Formula & Space group & System & Method & E$_{RPBE}$(compound) − E$_{RPBE}$(competing-phase mixture) [meV/atom] \\
\hline
PbBiTe & P3m1 & compare: mixture & RPBE against the same mixture & 307 \\
hexagonal Ti$_2$B$_2$O & P$\bar{6}$m2 & compare: mixture & RPBE against the same mixture & 59 \\
orthorhombic ordered K$_{0.5}$Na$_{0.5}$Cl & Imma & compare: mixture & RPBE against the same mixture & 34 \\
Heusler YPd$_2$Bi & - & compare: mixture & RPBE against the same mixture & 69 \\
cubic ScZrPt$_2$ & Fm$\bar{3}$m & compare: mixture & RPBE against the same mixture & 94 \\
trigonal RhIr$_3$B & P3m1 & compare: mixture & RPBE against the same mixture & 59 \\
Li2PbSn2 & Cmmm & compare: mixture & RPBE against the same mixture & 52 \\
orthorhombic TaVH$_3$ & Cmme & compare: mixture & RPBE against the same mixture & 59 \\
orthorhombic Sr(N$_3$)$_2$ & Fddd & compare: mixture & RPBE against the same mixture & 109 \\
tetragonal ordered Ga$_{0.5}$Al$_{0.5}$Cl$_2$ & I4$_1$/a & compare: mixture & RPBE against the same mixture & -76 \\
NiAs-type IrSb & - & compare: mixture & RPBE against the same mixture & 98 \\
cubic PdHgPb & F$\bar{4}$3m & compare: mixture & RPBE against the same mixture & 33 \\
MgAuIn & F-43m & compare: mixture & RPBE against the same mixture & 5 \\
monoclinic Li$_3$Cu$_2$SbO$_6$ & C2/c & compare: mixture & RPBE against the same mixture relaxed again & 38 \\
rhombohedral Sn$_2$AsS & R$\bar{3}$m & compare: mixture & RPBE against the same mixture & 89 \\
NaPd3H & Pm-3m & compare: mixture & RPBE against the same mixture & 49 \\
trigonal Li$_8$AlN & P3m1 & compare: mixture & RPBE against the same mixture & 41 \\
CaGa3 & Pm-3m & compare: mixture & RPBE against the same mixture & 114 \\